Calculated properties

Formula, Space group, Case, Functional, Remark, Result
In-Ga-O in the amorphous phase (In:Ga at. ratio 1:5), -, "O atom (neighbours Ga at 1.79 Å (which has 3 O), Ga at 2.07 Å (5 O), In at 2.13 Å (4 O); 2.61 Å from the defect) at an O vacancy with one H 3.9 Å away (charge 0; as H on metal; the missing O was bonded to 1 In and 2 Ga; the metals nearest to the vacant site are Ga at 1.8 Å, In at 1.8 Å, Ga at 2.3 Å, In at 3.3 Å and Ga at 3.5 Å)", DFT (r2SCAN), not checked against measurements; a learned potential made the glass; this form is never the stable one in HSE06, isotropic hyperfine interaction constant of the ¹⁷O nucleus -19.7 MHz; ¹⁷O hyperfine coupling Axx (smallest-magnitude principal value) -6.4 MHz; intermediate-magnitude principal value of the ¹⁷O hyperfine tensor -6.8 MHz; largest-magnitude principal value of the ¹⁷O hyperfine tensor -45.9 MHz
aluminum nitride, -, "Sb incorporated on the N sublattice (SbN), charge -1, spin 1/2, about Cs symmetry, nucleus: Al with 4 N at 1.90 to 1.94 Å, 3.24 Å from the atom with the most spin", hybrid DFT (HSE06), -, ²⁷Al nuclear quadrupole coupling constant (NQCC) 4.60 MHz; EFG asymmetry parameter η 0.75; N↑ − N↓ in the atom's Voronoi cell 0.010 electrons; site-projected net spin of s character (PAW sphere) 0.004 electrons; p-projected spin magnetization within the atom's PAW sphere 0.002 electrons
wurtzite GaN, P63mc, "Al on Ga's site next to a vacancy of Ga, net spin 3 μB at charge 0 and 2 μB at charge -1", HISS, the spin is unsure; such values missed their lab check, classical (Franck-Condon) emission energy for radiative electron capture at charge 0 1.52 eV; vertical electron photoionization energy of the defect in charge state -1 2.93 eV; vertical emission energy for radiative hole capture at charge state -1 1.13 eV; optical ionization energy (vertical) for hole detrapping from charge 0 2.54 eV
"amorphous SiO2 of ordinary density, built by bond switching", -, "reaction Si-O + HCl → Si-Cl + H-O of one molecule with one Si-O bond, at one 1.62 Å bond picked as typical, with the attacked Si bonded to 4 O, and the leaving O to 2 Si at an angle of 127° to the bond", PBE0-D3(BJ) on r2SCAN+rVV10 geometries, the glass is a bond-switching model, theoretical HOMO–LUMO gap at Γ of the initial molecule-free cell 8.31 eV; theoretical Γ-point band gap of the supercell in the pre-reaction complex 7.74 eV; theoretical Eg(Γ) of the product cell 8.24 eV
bare Cu(111), -, "reaction N2H4 → NH2* + NH2* (dissociative adsorption), 0.88 nm² cell", transition-state theory on r2SCAN+rVV10, this method missed its lab check on barriers, log10 of the reaction rate per free site in s⁻¹ from the gas at 1 Torr and 200 °C 3.8; log10 of the reaction rate per free site in s⁻¹ from the gas at 1 Torr and 300 °C 3.6; log10 of the reaction rate per free site in s⁻¹ from the gas at 1 Torr and 400 °C 3.5; log10 of the rate coefficient in s⁻¹ for crossing the barrier out of the adsorbed state at 100 °C 3.3; log10 of the rate coefficient in s⁻¹ for crossing the barrier out of the adsorbed state at 200 °C 5.5; log10 of the rate coefficient in s⁻¹ for crossing the barrier out of the adsorbed state at 300 °C 6.9
"an SnS-type monolayer of PbGeTe2 (Ge and Te above, Pb and Te below)", -, relaxed from a polar start, DFT (LDA), not checked against measurements, lattice parameter (armchair) 4.481 Å; lattice parameter in the zigzag direction 4.336 Å; thickness t between the top and bottom planes of atoms 3.06 Å; polar shift of the metal sublattice along the armchair direction 0.229 Å; 2D in-plane polarization Pin 222 pC/m; electrostatic potential difference (top vacuum minus bottom vacuum) -0.566 V
monoclinic (P21/c) HfO2 with Mg on 6.25% of the cation sites and compensating vacancies on 3.12% of the O sites, -, "clamped to the polar phase's (111) plane at -2% biaxial strain, in its own lowest orientation, one quasi-random Hf30Mg2O62 cell", r2SCAN+rVV10, the monoclinic phase is strongly distorted, volumetric mass density 9.810 g/cm³; effective polar phonon frequency 309 1/cm
BN, F-43m, interstitial Ar, r2SCAN with HSE06 band edges, the carriers may be the host's own; a lower state may be missing; the host's gap may be too narrow; not converged with the cell's size, trap level Et − Ev (+/0) 3.28 eV; donor ionization energy (+/0) 2.51 eV; trap level Et − Ev (0/2-) 5.02 eV; trap depth Ec − Et (0/2-) 0.77 eV
an O vacancy holding one H in amorphous In-Ga oxide (In:Ga = 1:2), -, -, DFT (r2SCAN), "a learned potential made the glass; not checked against measurements; leaves out levels buried in the valence band; some of its traps are shallow in r2SCAN, and may ionise in a larger cell", "std. dev. over sites of the occupied defect KS level, charge -1 0.27 eV"
beta-gallium(III) oxide, -, "Zn incorporated on the Ga sublattice (ZnGa), on Ga bonded to 4 O at 1.84 Å on average, magnetization 2 μB per cell at charge +1 and 1 μB per cell at charge 0, not the lowest-energy form at charge 0", HISS, such values missed their lab check, "reorganisation energy λ for q = +1, starting at the q = 0 equilibrium geometry 1.28 eV; Huang-Rhys parameter for charge state +1, from the relaxed geometry of charge state 0 34; effective phonon energy ħΩ in charge state +1, along the +1/0 configuration coordinate 32 meV; reorganisation energy λ for q = 0, starting at the q = +1 equilibrium geometry 1.50 eV; Huang-Rhys parameter for charge state 0, from the relaxed geometry of charge state +1 35; effective phonon energy ħΩ in charge state 0, along the +1/0 configuration coordinate 38 meV"
Ru, P63/mmc, "Si-F pair (Si on Ru's site and F off-centre on a vacant Ru site), 96-site supercell", DFT (r2SCAN), "not checked against measurements; may include binding to the vacancy beside F; the interaction reaches far, so further shells and periodic images may matter; only an order of magnitude, with no vibrational entropy", log10 of the equilibrium association constant K = [XY]/([X][Y]) in dilute solution at 100 °C (pair and free-solute concentrations per host atom) 6.1; log10 of the equilibrium association constant K = [XY]/([X][Y]) in dilute solution at 400 °C (pair and free-solute concentrations per host atom) 3.8
"hydroxylated α-Al2O3(0001), with 15.3 bridging OH per nm²", -, "band of the scissor of CH2 bonded to two C (one mode per cell) at the reacting site after the step O-H* + Ru(EtCp)2 → O-Ru(EtCp)* + EtCpH, 1.4 nm² cell", rev-vdW-DF2, such values missed their lab check in r2SCAN+rVV10; the product may have lower forms, harm. freq. 1414 1/cm